Calculated properties

## calcium molybdenum oxide Ca6MoO8 [Fm-3m], (210) face
r2SCAN meta-GGA results
surface energy σ: 1.22 J/m2

## calcium zinc hafnium oxide Ca23ZnHf4O32 [Amm2], (100) face
r2SCAN meta-GGA results
surface energy σ: 0.83 J/m2